DFT results

- amorphous Si₃N₄ film surface with NH₂ and NH site densities of 4.3 and 4.3 nm⁻², respectively, MoCl5 adsorbed on a full inhibitor layer of phenol (bound by phenol → C6H5O* + H*; 1.7 per nm²), less one molecule per cell,, 1.16 nm² periodic slab model: HSE06-D3(BJ)//r²SCAN+rVV10 (remark: not checked against measurements; its electronic state is in doubt; one patch of a glass that a learned potential made; the slab has a lower form) E_ads of the molecule (negative = bound) -1.74 eV
- bare (0001) face of ruthenium, RuO4 adsorbed on a full inhibitor layer of benzenethiol (bound by PhSH → C6H5S* + ½ H2; 1.9 per nm²), less one molecule per cell,, 1.57 nm² periodic slab model: transition-state theory on rev-vdW-DF2//r²SCAN+rVV10 (remark: not checked against measurements; with estimated vibrations) Arrhenius activation energy of molecular desorption at 250 °C 4.03 eV, base-10 logarithm of the rate constant for desorption of the intact molecule in s⁻¹ at 150 °C -30.2, base-10 logarithm of the rate constant for desorption of the intact molecule in s⁻¹ at 250 °C -21.1, base-10 logarithm of the rate constant for desorption of the intact molecule in s⁻¹ at 350 °C -14.8
- amorphous SiO₂ with 4.1 OH/nm², reaction [C6H6O3P]* + Ru(tmm)(CO)3 → [C6H6O3P]Ru(tmm)(CO)2* + CO (Ru(tmm)(CO)3 = tricarbonyl(trimethylenemethane)ruthenium) at a full inhibitor layer of phenylphosphonic acid (bound by PhPO3H2 + OH* → PC6H6O3* + H2O; 3.4 per nm²), 1.45 nm² periodic slab model: optB88-vdW//r²SCAN+rVV10 (remark: not checked against measurements; an unconfirmed saddle; one patch of a glass that a learned potential made; the slab has a lower form) ΔE_TS (vs. separated reactants) 1.02 eV, activation barrier relative to the adsorbed state 1.76 eV
- amorphous HfO₂ with 6.7 OH/nm², reaction Hf(NMe2)4 → HfC8H24N4(H)* (in which the surface's O-H bond parts, with what it took from the surface in brackets; Hf(NMe2)4 = tetrakis(dimethylamido)hafnium) at a full inhibitor layer of dichlorodimethylsilane (bound by SiMe2Cl2 + H* → SiC2H6Cl* + HCl; 3.3 per nm²), less one molecule per cell,, 1.19 nm² periodic slab model: rev-vdW-DF2//r²SCAN+rVV10 (remark: not checked against measurements; one patch of a glass that a learned potential made) ΔE_TS (vs. separated reactants) 0.24 eV, activation barrier relative to the adsorbed state 0.84 eV
- bare (111) face of copper, reaction Ru(C6H6)(chd) → C12H13Ru* + H* (by C-H scission; Ru(C6H6)(chd) = (benzene)(1,3-cyclohexadiene)ruthenium), 0.88 nm² periodic slab model: r²SCAN+rVV10 (remark: not checked against measurements) reaction energy with the products still adsorbed and the surface annealed, referenced to the separated reactants -1.02 eV
- amorphous Si2N2O with 1.7 NH2, 3.4 OH and 3.4 NH per nm², reaction O-H* + RuCp2 → O-Ru(C5H5)* + CpH (RuCp2 = bis(cyclopentadienyl)ruthenium), 1.18 nm² cell: r²SCAN+rVV10 (remark: not checked against measurements; its edge-sharing tetrahedra may be unusually reactive; one patch of a glass that a learned potential made; the slab has a lower form) reaction energy from the separated reactants to the adsorbed products 0.57 eV, overall reaction energy, separated reactants to separated products 2.32 eV, byproduct desorption energy, E_des 1.75 eV
- Si0.5Ge0.5(100)-(2×1), with one H on each dimer atom versus amorphous Si3N4 with 4.3 NH2 and 4.3 NH per nm², initial uptake of MoF6 with no inhibitor, under 10 Pa of precursor: transition-state theory on HSE06-D3(BJ)//r²SCAN+rVV10 (no better than guessing on published processes) (remark: r2SCAN+rVV10 missed its lab check on sticking probabilities; first steps on ideal surfaces, not a film's selectivity; one patch of a glass that a learned potential made; the slab has a lower form; this approach missed its lab check on selectivity; uptake on H-terminated SiGe may be too high) log10 of the H/SiGe-to-Si₃N₄ uptake rate ratio at 250 °C -3.7, log10 of the H/SiGe-to-Si₃N₄ uptake rate ratio at 400 °C -2.3, log10 of the H/SiGe-to-Si₃N₄ uptake rate ratio at 550 °C -1.3
- amorphous WO3 with 4.1 OH per nm² (a model of tungsten's native oxide), carrying the product of O-H* + Ru(dmbd)(CO)3 → O-Ru(CO)3(dmbd·H)*, H2 adsorbed, 1.46 nm² cell: rev-vdW-DF2//r²SCAN+rVV10 (remark: not checked against measurements; one patch of a glass that a learned potential made) E_ads of the molecule (negative = bound) -0.12 eV
- native oxide of molybdenum, modeled as amorphous MoO₃ with 4.1 OH per nm², reaction Hf(MeCp)2Me2 → Hf(MeCp)2Me* + Me* (Hf(MeCp)2Me2 = dimethylbis(methylcyclopentadienyl)hafnium), at a gas pressure of 10 Pa, in a 1.46 nm² simulation cell: transition-state theory on r²SCAN+rVV10 (remark: this method missed its lab check on sticking probabilities; an upper limit; from a constrained structure, not a true saddle; one patch of a glass that a learned potential made; with estimated vibrations) log₁₀ of the Arrhenius prefactor for the surface reaction starting from the adsorbed state, in s⁻¹, at 250 °C 12.0, log10(k/s⁻¹) from the adsorbed state at 250 °C 2.7
- bare (110) face of tungsten, reaction Hf(NMe2)4 → Hf(NMe2)3* + NMe2* (Hf(NMe2)4 = tetrakis(dimethylamido)hafnium) at a full inhibitor layer of tris(dimethylamino)(methyl)silane (bound by SiMe(NMe2)3 → SiC5H15N2* + C2H6N*; 1.3 per nm²), at a gas pressure of 10 Pa, in a 1.48 nm² simulation cell: transition-state theory on optB88-vdW//r²SCAN+rVV10 (remark: not checked against measurements; the inhibitors move aside, over an unknown barrier; with estimated vibrations) log10(k/s⁻¹) from the adsorbed state at 250 °C -19.5
- bare (0001) face of cobalt, reaction MoCl5 → MoCl5* (between the inhibitors) at a full inhibitor layer of ethanol (bound by EtOH → C2H5O* + ½ H2; 5.4 per nm²), 1.47 nm² periodic slab model: optB88-vdW//r²SCAN+rVV10 (remark: not checked against measurements; its electronic state is in doubt; the inhibitors move aside, over an unknown barrier; the top may be a constrained point on the way into the layer) ΔE_TS (vs. separated reactants) -1.24 eV
- clean NiAl(110) surface, reaction Ru(EtCp)2 → C14H17Ru* + H* (by C-H scission; Ru(EtCp)2 = bis(ethylcyclopentadienyl)ruthenium) at a full inhibitor layer of aniline (bound by aniline → C6H6N* + ½ H2; 4.3 per nm²), at a gas pressure of 10 Pa, in a 0.92 nm² simulation cell: transition-state theory on optB88-vdW//r²SCAN+rVV10 (remark: not checked against measurements; from a constrained structure, not a true saddle; the final products' energy is unknown; with estimated vibrations) log10 of the net turnover frequency in s⁻¹ at 150 °C, neglecting competing reactions -35.3, log10 of the net turnover frequency in s⁻¹ at 250 °C, neglecting competing reactions -28.7, log10 of the net turnover frequency in s⁻¹ at 350 °C, neglecting competing reactions -24.1
- a-Ta₂O₅/O-Ru(EtCp)* with 4.7 OH nm⁻², formed via O-H* + Ru(EtCp)(dmpd) → O-Ru(EtCp)* + Hdmpd, H2 adsorbed, 1.27 nm² periodic slab model: r²SCAN+rVV10 (remark: a bond of the adsorbed molecule is much longer than in the gas; one patch of a glass that a learned potential made; the precursor's own reaction is doubtful; the slab has a lower form) change in the cell's dipole moment on adsorption (positive if its positive end points outward) 0.04 e Å, zero-point energy (ZPE) contribution to the adsorption energy 0.14 eV, harmonic adsorption entropy at 250 °C and 1 bar -125 J/(mol K)
- bare TiN(100), H2 adsorbed on a full inhibitor layer of butanoic acid (bound by nPrCOOH → C4H7O2* + ½ H2; 5.6 per nm²), 1.78 nm² cell: r²SCAN+rVV10 change in the cell's dipole moment on adsorption (positive if its positive end points outward) 0.02 e Å, adsorbate-induced work function shift -0.02 eV, zero-point energy (ZPE) contribution to the adsorption energy 0.03 eV, harmonic adsorption entropy at 250 °C and 1 bar -55 J/(mol K)
- AlN(0001), with NH2 on three in four of the top Al atoms and NH3 on the rest, carrying the product of RuCpEt(CO)2 → Ru(C5H5)Et(CO)* + CO, H2 adsorbed, 1.00 nm² periodic slab model: transition-state theory on rev-vdW-DF2//r²SCAN+rVV10 (remark: not checked against measurements; the polar slab has an unscreened field; the precursor's own reaction is doubtful) Arrhenius activation energy of molecular desorption at 250 °C 0.01 eV, base-10 logarithm of the rate constant for desorption of the intact molecule in s⁻¹ at 150 °C 12.2, base-10 logarithm of the rate constant for desorption of the intact molecule in s⁻¹ at 250 °C 12.2, base-10 logarithm of the rate constant for desorption of the intact molecule in s⁻¹ at 350 °C 12.2, base-10 logarithm of the rate constant for desorption of the intact molecule in s⁻¹ at 450 °C 12.2
- amorphous Al₂O₃ with 7.2 OH/nm², reaction O-H* + MoO2Cl2 → O-MoO2Cl* + HCl at a full inhibitor layer of (dimethylamino)dimethyl(octyl)silane (bound by SiMe2(nOct)(NMe2) + H* → SiC10H23* + C2H7N; 2.7 per nm²), less one molecule per cell,, 1.11 nm² periodic slab model: HSE06-D3(BJ)//r²SCAN+rVV10 (remark: not checked against measurements; one patch of a glass that a learned potential made; the slab has a lower form; the top may be a constrained point on the way into the layer) ΔE_TS (vs. separated reactants) -0.51 eV
- amorphous InGaZnO₄ with 6.9 OH/nm², reaction MoF6 → MoF5* + F* (with one of the surface's O pulled off it and onto the Mo), 1.16 nm² periodic slab model: HSE06-D3(BJ)//r²SCAN+rVV10 (remark: r2SCAN+rVV10 missed its lab check on barriers; a lower, reacted state exists; an approximate top, which may be no true saddle; includes a rearrangement of the surface; one patch of a glass that a learned potential made; other bonds change too; the saddle covers only part of the step; the saddle may be that of another motion; the slab has a lower form) activation barrier relative to the adsorbed state -0.13 eV
- hexagonal La₂O₃(0001) surface with a hydroxyl density of 10.0 OH/nm², MoO2Cl2 adsorbed, 1.20 nm² periodic slab model: optB88-vdW//r²SCAN+rVV10 (remark: not checked against measurements; includes a surface proton's move; the slab has a lower form; the surface has many forms, and lower ones may exist) E_ads of the molecule (negative = bound) -2.92 eV
- clean TiC(100) surface, reaction HfCp(NMe2)3 → C11H22HfN3* + H* (by C-H scission; HfCp(NMe2)3 = (cyclopentadienyl)tris(dimethylamido)hafnium), 1.21 nm² periodic slab model: RPBE//r²SCAN+rVV10 (remark: not checked against measurements) reaction energy from the separated reactants to the adsorbed products 2.09 eV
- ZnO(0001) (wurtzite, hydroxylated, bridging OH 5.6/nm²), MoO2Cl2 adsorbed on a full inhibitor layer of butanethiol (bound by BuSH + OH* → C4H9S* + H2O; 5.5 per nm²), less one molecule per cell,, 1.44 nm² periodic slab model: rev-vdW-DF2//r²SCAN+rVV10 (remark: not checked against measurements; it binds more strongly between the inhibitors; the polar slab has an unscreened field) E_ads of the molecule (negative = bound) -0.31 eV
- Si(100)-(2×1):H with one H per dimer atom versus amorphous SiO₂ with 4.1 OH nm⁻², initial uptake of MoOCl4 with no inhibitor, under 10 Pa of precursor: transition-state theory on rev-vdW-DF2//r²SCAN+rVV10 (no better than guessing on published processes) (remark: this method missed its lab check on sticking probabilities; first steps on ideal surfaces, not a film's selectivity; one patch of a glass that a learned potential made; the limits are for a further step that takes 1 s or no time; the slab has a lower form; this approach missed its lab check on selectivity; uptake on H-terminated Si is rough) lower limit of log₁₀[r_uptake(H-terminated Si)/r_uptake(SiO₂)] at 250 °C -5.7, lower limit of log₁₀[r_uptake(H-terminated Si)/r_uptake(SiO₂)] at 400 °C -5.6, lower limit of log₁₀[r_uptake(H-terminated Si)/r_uptake(SiO₂)] at 550 °C -6.5, upper limit at 250 °C of log10(uptake rate on H-terminated Si / uptake rate on SiO₂) -2.7, upper limit at 400 °C of log10(uptake rate on H-terminated Si / uptake rate on SiO₂) -2.0, upper limit at 550 °C of log10(uptake rate on H-terminated Si / uptake rate on SiO₂) -1.5
- a-TiO₂ at 4.1 OH nm⁻² with surface-bound O-Ru(EtCp)* from the Ru(EtCp)(pyrrolyl) + O-H* ligand-exchange step with pyrrole elimination, reaction Ru(EtCp)* + H2 → RuH(EtCp)* + H* (with that H on an atom that held the fragment), at a gas pressure of 10 Pa, in a 1.46 nm² simulation cell: transition-state theory on r²SCAN+rVV10 (remark: not checked against measurements; one patch of a glass that a learned potential made; with estimated vibrations) log₁₀ of the Arrhenius prefactor for the surface reaction starting from the adsorbed state, in s⁻¹, at 250 °C 14.5, log10(k/s⁻¹) from the adsorbed state at 250 °C 1.8
- disordered RuO2 layer on Ru(0001), with 3.8 OH per nm² (a model of ruthenium's native oxide), tetrakis(dimethylamido)hafnium adsorbed on a full inhibitor layer of acetylacetone (enol) (bound by Hacac + OH* → C5H7O2* + H2O; 2.5 per nm²), 1.57 nm² cell: optB88-vdW//r²SCAN+rVV10 (remark: not checked against measurements; its electronic state is in doubt; one patch of a glass that a learned potential made) E_ads of the molecule (negative = bound) -1.72 eV
- Si0.5Ge0.5(100)-(2×1), with one H on each dimer atom, reaction Ge-H* + SiH3Cl → Ge-Cl* + SiH4, 1.22 nm² cell, gas at 10 Pa: transition-state theory on ωB97M-V//r²SCAN+rVV10 (remark: r2SCAN+rVV10 missed its lab check on sticking probabilities; one random arrangement of the alloy) log10 of the net turnover frequency in s⁻¹ at 150 °C, neglecting competing reactions -15.7, log10 of the net turnover frequency in s⁻¹ at 250 °C, neglecting competing reactions -12.4, log10 of the net turnover frequency in s⁻¹ at 350 °C, neglecting competing reactions -10.2, log10 of the net turnover frequency in s⁻¹ at 450 °C, neglecting competing reactions -8.5